We ran DFT (r2SCAN) on A15 tantalum (spin polarisation off) and found that its calculated density is 16.24 g/cc, its cohesive energy E_c is 7.94 eV atom⁻¹ and its Fermi-level density of states is 0.479 per eV per atom. Measurements on Ta (Im-3m) find a density of 16.65 g/cm³ (initial density of shock-compression samples) and a cohesive energy of 8.1 eV per atom (0 K).

We ran r2SCAN+rVV10 on Au2SnO4 (#2) and found that its calculated energy gap is 0.72 eV.

When CaMn2F6 (C2/c) is calculated with r2SCAN+DMFT at 600 K, paramagnetic, the largest unscreened (instantaneous) local moment along one axis within DMFT is 4.93 μB and the largest persistent on-site moment along one axis in the paramagnetic DMFT solution is 4.92 μB.

We ran DFT (r2SCAN) on CaSnNbN3 (Cc) and found that its calculated density is 4.82 g/cc and its cohesive energy E_c is 5.12 eV atom⁻¹.

We ran DFT (r2SCAN) on LaYCrO6 (#5) and found that its ΔH_f is -3.02 eV atom⁻¹.

When BaW2P2Se2 (Pmm2) is calculated with r2SCAN+rVV10, the volume is 22.5 Å³ per atom.

When Bi2WO7 (#42) is calculated with r2SCAN+rVV10, the calculated density is 8.33 g/cc, the energy relative to competing phases is 68 meV/atom, the cohesive energy E_c is 4.99 eV atom⁻¹ and the Fermi-level density of states is 0.02 per eV per atom.

We ran DFT (r2SCAN) on Eu3Dy2Si3 (C2/m) (remark: 4f moments left out; the magnetic order is undecided) and found that its highest magnetic moment on any atom is 6.89 μB, its μ_0M_s is 1.22 T, its abs((N_↑ − N_↓)/(N_↑ + N_↓)) at E_F is 57 % and its lowest energy among non-FM spin configurations, referenced to FM is 1 meV per magnetic atom.

When Sc2TeSe (R3m) is calculated with DFT (r2SCAN), the bulk modulus is 78 GPa.

We ran r2SCAN+rVV10 on Sc4Se5 (#12) and found that its calculated density is 4.81 g/cc, its energy relative to competing phases is 5 meV/atom, its cohesive energy E_c is 5.34 eV atom⁻¹ and its Fermi-level density of states is 0.40 per eV per atom.

We ran DFT (r2SCAN) on Sc5C2 (#164) (remark: the magnetic order is undecided) and found that its net magnetic moment μ is 0.14 μ_B/atom.

We ran r2SCAN+U on Fe6In7AlO21 (#176) and found that its calculated density is 6.10 g/cc and its energy relative to competing phases is 14 meV/atom.

We ran r2SCAN+rVV10 on BiRuTaO7 (#4) and found that its calculated density is 7.52 g/cc, its energy relative to competing phases is 85 meV/atom and its cohesive energy E_c is 5.53 eV atom⁻¹.

We ran a learned potential, on a structure that the potential relaxed and DFT didn't on TaPtCu (#62) and found that its MLIP-relaxed volume (no DFT relaxation) is 14.76 Å³ per atom, its MLIP formation energy (MLIP-relaxed structure, no DFT relaxation) is -0.401 eV atom⁻¹ and its MLIP energy above competing phases (MLIP-relaxed structure, no DFT relaxation) is 43 meV/atom.

We ran HSEsol on BaSr2Tc3O9 (#139) and found that its ΔH_f is -2.35 eV atom⁻¹.

When Ba3RhSe5 (P-1) is calculated with DFT (r2SCAN), the volume is 31.3 Å³ per atom.

When BaFe2GeSe6 (#145) is calculated with DFT (r2SCAN), the calculated lowest direct bandgap is 1.21 eV.

When Cu2SiO4 (#148) is calculated with r2SCAN+U, the shear modulus G is 53 GPa and the modulus of elasticity is 137 GPa.

We ran DFT (r2SCAN) on MgCu (#221) and found that its shear modulus G is 42 GPa and its modulus of elasticity is 106 GPa.

We ran DFT (r2SCAN) on RhVO4 (Cmmm) and found that its bulk modulus is 263 GPa.

When SnPO3Cl3 (#12) is calculated with hybrid DFT (HSE06), the calculated energy gap is 4.78 eV.

When ZrC2N4 (Aea2) is calculated with r2SCAN+rVV10, the ΔH_f is -0.63 eV atom⁻¹.

We ran DFT (PBEsol) on Fe2N (Pbcn) and found that its shear modulus G is 108 GPa and its modulus of elasticity is 285 GPa.

When MnTaTe2 (#156) (j: 0.72, double counting: fixed, bands: r2scan, kelvin: 600) is calculated with r2SCAN+DMFT at 600 K with J = 0.72 eV and a fixed double counting, the smaller of the magnetic-ion shares of the valence and conduction band edge states in DMFT, taken as 0 when no gap exists or a wide band sets it is 0.00 %.